Computed values

formula; space group; case; theory; remark; result
orthorhombic Be2C3; Pnnm, no. 58; -; r2SCAN meta-GGA; without LO-TO splitting; highest phonon wavenumber at q = 0 (without LO–TO splitting) 1880 1/cm
hexagonal TiAl3; P63/mmc, no. 194; -; r2SCAN meta-GGA; -; DOS near EF (about ±0.2 eV) 0.558 states/eV per atom
orthorhombic CsBaBr3; Pnma, no. 62; -; HISS; -; volume 41.8 Å³ per atom
ScIn2AlN4; R-3m; +2.4% biaxial strain in the (0001) plane; r2SCAN meta-GGA; -; volume 11.7 Å³ per atom
monoclinic SiSe2F5; C2/m, no. 12; -; rVV10; -; lowest zone-center optical phonon frequency (negative if imaginary) 50.08 1/cm
monoclinic K2Mg2SbP; P21/m, no. 11; 2 + 2 superlattice; PET-OMAD-S (machine-learned potential); -; formation energy -0.61 eV per atom
CsCl-type CoFe; -; +2.4% biaxial strain in the (110) plane; r2SCAN meta-GGA; -; lowest zone-center optical phonon frequency (negative if imaginary) 249.0 1/cm
rhombohedral AlIrF6; R-3, no. 148; -; GGA-PBEsol; -; "zero-frequency electronic refractive index (directional average) 1.668; birefringence (ne − no) 0.043"
rhombohedral CsNaS; R-3m, no. 166; -; TASK; -; electron band mass 0.44 m_0
TiTa2Mo; P4/mmm; -; GGA-PBEsol; -; "second-order elastic constant C13 139.4 GPa; second-order elastic constant C33 243.2 GPa; second-order elastic constant C44 17.59 GPa; Drude plasma energy ħω_p averaged over directions 6.526 eV; intraband plasma frequency ωp (E ∥ ab) 6.921 eV; ħω_p,c 5.654 eV"
rhombohedral InSbO3; R3m, no. 160; -; r2SCAN meta-GGA; -; "unit-cell edge length a 5.967 Å; c-axis lattice parameter 7.699 Å; density 5.972 g cm⁻³; mean distance to the closest neighbouring atom 2.019 Å"
rhombohedral Cs2Ge2O3; R-3m, no. 166; on the lattice of Cs2Sn2O3; r2SCAN meta-GGA; doubtful; "average ε∞ 4.201; zero-frequency electronic refractive index (directional average) 2.050"
tetragonal AgHg2AlTe4; I-42m, no. 121; -; r2SCAN0; -; computed Eg 1.79 eV
orthorhombic Ta2NiIrPt2Zn2; C222, no. 21; -0.8% biaxial strain in the (001) plane; rev-vdW-DF2; -; DOS near EF (about ±0.2 eV) 0.622 states/eV per atom
monoclinic GaSi3C3N; Pm, no. 6; -; HSE06 hybrid DFT; -; computed minimum vertical band gap 4.220 eV
tetragonal LiCd2AlSe4; I-4, no. 82; at 2 GPa; GW (G0W0 from r2SCAN); -; computed minimum vertical band gap 3.189 eV